Computed values

With HSE06, we obtain for the (11-20) face of Mg₃Ni₂In₂ intermetallic in R-3m, no. 166 (11.2 Å thick layer) a density of electronic states g(E) within roughly 0.2 eV on either side of the Fermi level of 0.339 states/eV per atom.

With GW (G0W0 from r2SCAN), we obtain for Bi substituting for Se in Mg2SeTe in R3m (1 in 16) a calculated energy of the lowest unoccupied state relative to the highest occupied state of 1.640 eV.

Calculations on the (11-20) face of CoAg₃Cu₂ intermetallic in P3m1, no. 156 (8.2 Å thick layer) with PET-OMat-S (machine-learned potential) yield a γ_surf of 0.9 J m-2.

With HSE06, we obtain for the (110) surface of YHf4Co5 in P4/mmm (8.9 Å film) (remark: doubtful) an E_vac − EF of 4.0 eV.

Calculations on Zn₃Hg₂S₂Te₃(010) surface in Imm2, no. 44 (4.2 Å thick layer) with r²SCAN yield an IP of 4.9 eV.

Calculations on BaSrNiO4 in Cmcm with r²SCAN (remark: doubtful: it includes the strain energy of another functional's geometry) yield a formation energy referenced to the I4/mmm phases of Ba₂NiO₄ and Sr₂NiO₄ of 9.465 meV per atom.

With r2SCAN+D3(BJ)-ATM, we obtain for the (111) face of Pd₂P (palladium phosphide) in Fm-3m, no. 225 (13.0 Å thick layer) an E_vac − EF of 4.3 eV.

Calculations on vanadium at a substitutional site in face-centered cubic palladium (sublattice concentration 1/27) with HSE06 yield a density of electronic states g(E) within roughly 0.4 eV on either side of the Fermi level of 1.121 states/eV per atom.

Calculations on the (10-10) face of FrSnAs (francium tin arsenide) in P6₃mc, no. 186 (14.6 Å thick layer) with BEEF-vdW yield an E_vac − EF of 3.1 eV.

Calculations on V₂CrB₆ (vanadium chromium boride) in P6/mmm, no. 191 with PBEsol yield a bulk elastic modulus of 278 GPa.

Calculations on the (001) face of AgCu intermetallic in P2₁/m, no. 11 (6.0 Å thick layer) with PBEsol (remark: doubtful) yield an E_vac − EF of 4.5 eV.

With PBEsol, we obtain for the (11-20) face of RhPtCu₂ intermetallic in R3m, no. 160 (5.3 Å thick layer) an E_vac − EF of 4.9 eV.